Calculated properties

crystal	system	functional	shortest bond from adsorbate F to surface Hf [Å]	shortest bond from adsorbate Hf to surface O [Å]	largest change in Hf-F bond length on adsorption [Å]
HfF4 adsorbed on the hydroxylated monoclinic HfO2 (-111) surface (2.3 terminal OH/nm² and 2.3 bridging OH/nm²)	molecular adsorption, coverage 0.76 nm⁻²	r²SCAN+rVV10	2.13	2.17	0.182